Simulation summary

We ran PET-OMat-S (machine-learned potential) on neutral v_{Cu} in monoclinic CuAgPO4 (P21/c, #14) (relative to the pure elements, supercell of 28 atoms) and found that its formation energy is 1.72 eV.

When neutral v_{Si} (site 1 of 2) in monoclinic ordered Ge0.25Si0.75O2 (P2/m, #10) (48-atom supercell) is calculated with DFT-PBEsol, the mean outward shift of the defect site's first shell of neighbours is 0.133 Å and the largest shift of a host atom is 0.168 Å.